crystal & case & functional & remark & partial charge of the attacked phosphorus from Bader analysis [e] & QTAIM charge of the double-bond oxygen atom [e] & Bader charge on the attacking H atom of the molecule [e] & atoms-in-molecules (AIM) net charge of the transferred hydrogen [e] \\
\hline
phosphosilicate glass (PSG) with P:Si = 1:8 (Si$_{32}$P$_{4}$O$_{74}$ model) & reaction P=O + H2 → P(H)-OH of one molecule with one P=O bond, at one 1.45 Å bond picked for a low product, with the attacked P bonded to 4 O, and the double bond's O to 1 P, in the product & r2SCAN+rVV10 & the glass is a bond-switching model & 3.54 & -1.42 & -0.50 & 0.68 \\